Computed values

gas-phase reaction SiH2(thf) → SiH2 + THF, thf: tetrahydrofuran | PBE0-D3(BJ) | initial-state Si-O bond length for the ligand that is lost 1.956 Å | Σ(Wiberg-Mayer bond orders) to the leaving ligand 0.46 | inverse compliance constant of the breaking bond 100 N/m | Bader fragment charge of the leaving ligand before dissociation -0.01 e | vertical electronic dissociation energy (unrelaxed fragments) 116 kJ/mol
In-Ga-Zn oxide (amorphous, 2:3:1 metal atomic ratio), O atom (bonded to 1 In, 1 Ga and 1 Zn at 1.89 to 2.08 Å), defect-free, melt-quenched sample 1 | LAK on r²SCAN geometries (remark: such values missed their lab check; a learned potential made the glass) | ¹⁷O quadrupolar coupling constant C_Q 4.93 MHz
CsCl-type NiAl Σ3 (111)[1-10] symmetric tilt boundary with Si replacing Al, with 3.52 solute atoms per square nanometre | PBEsol + Landauer transport (remark: the same calculation in r2SCAN missed its lab check on pure metals' clean boundaries; may not be converged) | solute-induced increase in specific grain boundary resistance 0.084 fΩ m² | resistance-area product 0.764 fΩ m² | mean probability of electron backscattering at the interface 45.3 % | area-normalized Landauer conductance 0.5931 ×10¹⁵ S/m²
In-Ga-Zn oxide (amorphous, 1:3:6 metal atomic ratio), O atom (bonded to 2 Ga and 2 Zn; 3.00 Å from the defect) at an O vacancy holding one H (charge +1; as H on metal; the missing O was bonded to 1 In and 2 Zn; nearest metals Zn at 1.9 Å, In at 2.1 Å, Zn at 2.4 Å, Zn at 3.0 Å and Zn at 3.0 Å) | LAK on r²SCAN geometries (remark: such values missed their lab check; a learned potential made the glass) | ¹⁷O quadrupolar coupling constant C_Q -1.91 MHz
Ru(0001) surface with a 1/4 ML p(2×2) oxygen adlayer in hcp hollow sites, S atom (bonded to C, and to 2 Ru of the surface) of intact adsorbed COS, surface coverage 0.99 nm⁻² | PBEsol ΔSCF on r²SCAN+rVV10 geometries (remark: its lab check passed, but had no case like this; partly dissociated, with a bond stretched by over 18%; at best metastable, as a reacted form is lower) | S 2p3/2 binding energy (referenced to the Fermi level, calibrated to one measured line) 162.19 eV
AlN(0001), with NH2 on three in four of the top Al atoms and NH3 on the rest, tricarbonyl(1,3-cyclohexadiene)ruthenium adsorbed, 1.00 nm² cell | rev-vdW-DF2//r²SCAN+rVV10 (remark: not checked against measurements; the polar slab has an unscreened field) | molecular adsorption energy, E(surface + molecule) − E(surface) − E(molecule) -0.51 eV
zinc blende Al0.83Sc0.17N with In on 2.08% of the cation sites, stress-free, one quasi-random Al39Sc8InN48 cell | HSE06 on r²SCAN+rVV10 geometries (remark: this method missed its lab check) | theoretical band gap (counting any defect levels) 4.27 eV
borophosphosilicate glass with three B and two P to 14 Si (modelled as Si28B6P4O75), reaction Si-O + H2O → Si-OH + H-O of one molecule with one Si-O bond, lowest found in a search over such bonds | PBE0-D3(BJ) on r²SCAN+rVV10 geometries (remark: the same calculation in r2SCAN+rVV10 missed its lab check on reaction energies; the glass is a bond-switching model) | reaction energy relative to the gas-phase molecule and the pristine glass (negative = exothermic) -0.68 eV
hydrogen-terminated 4H-SiC(000-1) surface, reaction SiH4(g) + H* → SiH3* + H2(g) (exchange with a surface group; the molecule's Si atom gives one of its own H atoms to the leaving group, and takes the surface's) at a surface C atom, 0.98 nm² surface cell | r²SCAN+rVV10 | ΔZPE of adsorption prior to reaction 0.02 eV | ΔZPE (separated reactants → separated products) -0.15 eV
Sc2C in P-3m1 | RPBE//rev-vdW-DF2 (remark: not checked against measurements) | ΔfG at T = 200 °C within the harmonic approximation -0.436 eV atom⁻¹ | ΔfG at T = 300 °C within the harmonic approximation -0.435 eV atom⁻¹ | ΔfG at T = 400 °C within the harmonic approximation -0.433 eV atom⁻¹
non-crystalline Zn2SiO4, reaction Zn-O + H2O → Zn-OH + H-O of one molecule with one Zn-O bond, arithmetic mean across 3 typical bonds | r²SCAN+rVV10 (remark: barely checked against measurements; a learned potential made the glass; probably about 0.2 eV too low, to judge by coupled cluster on molecules; the search is unsure in glasses with a metal; many such bonds gave no path; at some sites the attacked bond doesn't fully break; a higher saddle may lie on the way; at some sites a higher saddle may lie on the way; at some sites it includes a lasting rearrangement of the glass) | E(TS) − E(free molecule) − E(empty glass) 0.98 eV
InGaZnO4 in P2/m, V_{O}–N_{O} complex, no cation disorder, O site with first shell of 2 Ga + 2 Zn at mean distance 1.99 Å and O site with first shell of 2 Ga + 2 Zn at mean distance 2.03 Å, net spin moment 1 μB in charge state 0 and 0 μB in charge state -1 | DFT (r2SCAN) (remark: one charge is never the lowest (negative U); one charge would lose its carrier to a band; such values missed their lab check) | Franck–Condon relaxation energy in charge state 0 after a vertical transition from charge state -1 0.92 eV | S (q = 0, from the q = -1 geometry) 43 | effective phonon energy ħΩ in charge state 0, along the 0/-1 configuration coordinate 17 meV | effective phonon energy ħΩ in charge state -1, along the 0/-1 configuration coordinate 20 meV | free-to-bound emission linewidth at 0 K (hole capture in charge state -1) 0.40 eV
water-solvated [MoO2(C6H4NO2)(OH)(H2O)] complex, distorted octahedral, singlet, ligand bound by 1 carboxyl O and 1 ring N; ligand, in any protonation state: picolinate | ωB97M-V/SMD//B3LYP-D4 with no outer waters | highest occupied MO energy -10.209 eV | E(LUMO) (may correspond to a diffuse state) -0.394 eV | ΔE_solv (continuum model) -140.0 kJ/mol | dipole moment μ 16.47 D
α-GaN, point defect Zn_{Ga}, in the q = -1 charge state | DFT (r2SCAN) | zinc–nitrogen distance for the 3 closest nitrogen neighbors 2.02 Å | k_stretch(Zn–N) for the 3 nearest N atoms 5.3 eV/Å² | 4th shortest Zn–N interatomic distance 2.02 Å | bond-stretching force constant k between Zn and its 4th closest N atom 4.9 eV/Å²
hexagonal La2O3 in P-3m1, Zr on La's site | hybrid DFT (HSE06) (remark: this charge state isn't settled) | nearest-neighbor Zr-O distance (charge state +1) 2.04 Å | Zr displacement from the ideal lattice site, charge state +1 0.24 Å | nearest-neighbor Zr-O distance (charge state -1) 2.06 Å | Zr displacement from the ideal lattice site, charge state -1 0.51 Å
a-Si3N4 with an areal density of 4.3 per nm² for NH2 and 4.3 per nm² for NH, reaction ZrCp(NMe2)3 → ZrC11H23N3* (in which the surface's N-Si bond parts; ZrCp(NMe2)3 = (cyclopentadienyl)tris(dimethylamido)zirconium), at a gas pressure of 10 Pa, in a 1.16 nm² simulation cell | transition-state theory on HSE06-D3(BJ)//r²SCAN+rVV10 (remark: r2SCAN+rVV10 missed its lab check on sticking probabilities; its edge-sharing tetrahedra may be unusually reactive; one patch of a glass that a learned potential made; other bonds change too; the slab has a lower form; with estimated vibrations) | log10 of the net turnover frequency in s⁻¹ at 150 °C, neglecting competing reactions -10.1 | log10 of the net turnover frequency in s⁻¹ at 250 °C, neglecting competing reactions -9.0 | log10 of the net turnover frequency in s⁻¹ at 350 °C, neglecting competing reactions -8.2 | log10 of the net turnover frequency in s⁻¹ at 450 °C, neglecting competing reactions -7.7
SiMe3(OMe) adsorbed on Si(100)-(2×1), with one OH and one H on each dimer, and every OH on the same side of the row, non-dissociative adsorption, θ = 0.85 nm⁻² | r²SCAN+rVV10 (remark: not checked against measurements) | adsorption energy (negative if bound) -0.71 eV
single copper adatom on Mo(110) whose surface layer is a quarter Sb | transition-state theory on RPBE with r²SCAN+rVV10's prefactor (remark: not checked against measurements; the added element's arrangement is assumed) | surface-diffusion hop rate per path, lowest-barrier direction, 25 °C 1500 s⁻¹ | surface-diffusion hop rate per path, lowest-barrier direction, 100 °C 110000 s⁻¹ | surface-diffusion hop rate per path, lowest-barrier direction, 250 °C 1.5e+07 s⁻¹ | surface-diffusion hop rate per path, lowest-barrier direction, 400 °C 2.3e+08 s⁻¹
cubic SrTiO3 in Pm-3m, point defect Hf_{Sr} | hybrid DFT (HSE06) | nearest-neighbor Hf-O distance (charge state +2) 2.03 Å | Hf displacement from the ideal lattice site, charge state +2 0.77 Å
pair of identically oriented InSe monolayers stacked as AbbA BccB, at 2 GPa vertical pressure, sites listed from the bottom up, capitals for anions | optB86b-vdW (remark: not checked against measurements) | potential step (top vacuum minus bottom vacuum) -14.8 mV | in-plane rigid-layer mode frequency 19.2 cm⁻¹ | rigid-layer breathing mode frequency 34.0 cm⁻¹ | average electrostatic potential at the top-layer atoms relative to the bottom-layer atoms -15.4 mV
gas-phase dissociative electron attachment e⁻ + ZnMe(Me-amd) → Zn(Me-amd)⁻ (rearranged) + CH3, Me-amd: N,N'-dimethylacetamidinato | B2GP-PLYP-D3(BJ)//ωB97X-D3(BJ) (remark: not checked against measurements) | thermochemical reaction threshold ΔE(0 K) 1.75 eV
self-trapped holes (a peroxide at charge +2) in amorphous In-Ga oxide (In:Ga = 3:1), on atoms within a few Å of an O site at the top of the valence band, originally bonded to In at 2.05 Å, In at 2.14 Å, In at 2.19 Å, Fermi level at the conduction band minimum, against the perfect film | DFT (r2SCAN) (remark: a learned potential made the glass; not checked against measurements, and a related check on crystals missed; one site in one model) | E^f (q = +2) 1.87 eV
Si dangling bond with two Si and one O back bonds near the Si(001)/SiO2 interface, 1.2 Å into the Si from interface 1, total charge 0, reaction: Si• + H2O → Si-OH + H | DFT (r2SCAN) (remark: one path at one site in one model; the released atom ends up bonded, not free; an end point may not be fully relaxed; more than one step, with one saddle converged; the path dips below its start; not checked against measurements) | ΔE‡ (forward) 0.55 eV
the gas-phase dissociative ionization e⁻ + HfCp2Cl2 → HfCp2Cl⁺ + Cl + 2 e⁻ | PBE0-D3(BJ)//ωB97X-D3(BJ) (remark: not checked against measurements) | thermochemical reaction threshold ΔE(0 K) 10.48 eV